DFT results

heazlewoodite (trinickel disulphide), structure optimized with r2SCAN
functional: r2SCAN meta-GGA
(ρ₀λ)_a, constant mean free path: 18.5 ×10⁻¹⁶ Ω m²
ρλ along the c axis at constant λ: 17.7 ×10⁻¹⁶ Ω m²
ρλ (constant λ, from direction-averaged σ): 18.2 ×10⁻¹⁶ Ω m²

D022 niobium trialuminide, Al3Ti-type structure
functional: r²SCAN + SOC
remark: not checked against measurements
(ρ₀λ)_a, constant mean free path: 90.0 ×10⁻¹⁶ Ω m²
ρλ along the c axis at constant λ: 69.8 ×10⁻¹⁶ Ω m²
ρλ averaged over directions at constant λ: 82.1 ×10⁻¹⁶ Ω m²

PtSbS (P2₁3, cubic), structure optimized with r2SCAN
functional: GGA-PBEsol
ρλ at constant λ: 24.6 ×10⁻¹⁶ Ω m²

Hf₂Cd (I4/mmm, tetragonal), structure optimized with r2SCAN
functional: HSE06 hybrid DFT
(ρ₀λ)_a, constant mean free path: 19.1 ×10⁻¹⁶ Ω m²
ρλ along the c axis at constant λ: 24.9 ×10⁻¹⁶ Ω m²
ρλ (constant λ, from direction-averaged σ): 20.7 ×10⁻¹⁶ Ω m²

Lu2Zn17 (R-3m), r2SCAN structure
functional: r²SCAN + SOC
(ρ₀λ)_a, constant mean free path: 19.5 ×10⁻¹⁶ Ω m²
ρλ along the c axis at constant λ: 18.4 ×10⁻¹⁶ Ω m²
ρλ (constant λ, from direction-averaged σ): 19.1 ×10⁻¹⁶ Ω m²

Ca₆Ag₁₆N (Im-3m, cubic), structure optimized with r2SCAN
functional: HSE06 hybrid DFT
ρλ at constant λ: 25.4 ×10⁻¹⁶ Ω m²

Y2Rh3Ge (R-3m)
functional: r2SCAN meta-GGA
remark: not checked against measurements
(ρ₀λ)_a, constant mean free path: 20.1 ×10⁻¹⁶ Ω m²
ρλ along the c axis at constant λ: 8.16 ×10⁻¹⁶ Ω m²
ρλ averaged over directions at constant λ: 13.5 ×10⁻¹⁶ Ω m²

D022 Al3Ta (I4/mmm), D022 structure
functional: RPBE
remark: not checked against measurements
(ρ₀λ)_a, constant mean free path: 61.2 ×10⁻¹⁶ Ω m²
ρλ along the c axis at constant λ: 43.5 ×10⁻¹⁶ Ω m²
ρλ averaged over directions at constant λ: 53.9 ×10⁻¹⁶ Ω m²